Computed values

compound & space group & method & remark & top zone-centre optical mode [cm⁻¹] \\
\hline
tetragonal Ni$_{2}$RhZn$_{3}$ & P4/mmm & MACE-MPA-0 (machine-learned potential) & without LO-TO splitting & 206 \\
tetragonal Ag$_{2}$MgS$_{4}$Si & I-42m & PBEsol & without LO-TO splitting & 496 \\
monoclinic Ge$_{2}$PSc$_{6}$Te$_{3}$ & C2/m & PBEsol & without LO-TO splitting & 303 \\
tetragonal Co$_{3}$Fe$_{5}$Pt$_{2}$ & P4/mmm & PBEsol & without LO-TO splitting & 285 \\
tetragonal NiPd$_{5}$ & P4/mmm & PBEsol & without LO-TO splitting & 246 \\
tetragonal As$_{2}$CuY & I4/mmm & SevenNet-l3i5 (machine-learned potential) & without LO-TO splitting & 191 \\
tetragonal InLaY$_{2}$ & I-4m2 & MACE-MPA-0 (machine-learned potential) & without LO-TO splitting & 136 \\
trigonal As$_{2}$Au$_{2}$BaCa & P-3m1 & MACE-MPA-0 (machine-learned potential) & without LO-TO splitting & 162 \\
monoclinic Ge$_{2}$Sb$_{2}$SeTe$_{4}$ & Cm & PET-OMat-S (machine-learned potential) & without LO-TO splitting & 181 \\
monoclinic CrRu$_{2}$ & C2/m & PBEsol & without LO-TO splitting & 283 \\
trigonal Co$_{6}$NiPd & P3m1 & PBEsol & without LO-TO splitting & 297 \\
Nb2CSb & R-3m & PET-MAD-S 1.6 (machine-learned potential) & without LO-TO splitting & 576 \\